First-principles data

formula; symmetry; functional; computed electronic band gap [eV]
Cs2KCuO2; P42/mnm; DD-r2SCANH with spin-orbit coupling; 3.80